| compound | symmetry | case | method | result |
|---|---|---|---|---|
| ZrTe2Se | P21/m | - | r2SCAN+rVV10 | cell volume per atom 28.0 Å3/atom |
| La5Pb3Se | P63/mcm | (10-10) surface | DFT-PBE | surface energy σ 0.79 J/m2 |